RPBE on rescaled r2SCAN geometries predicts that sulfur trapped by the molybdenum vacancy in orthorhombic Mo2C (space group #60) (S coordinated by 4 Mo and 2 C, host C displaced from the lattice sites) (remark: not checked against measurements; the lowest interstitial has a host atom off its site, which may take a high barrier to reach; in the undisturbed crystal it would dissolve less, bind to vacancies more strongly and perhaps move faster) has an interstitial S–vacancy binding energy without zero-point correction (positive = attractive) of 2.78 eV and an Eb(S–vacancy) for interstitial S (positive = bound, incl. r²SCAN ZPE) of 2.80 eV.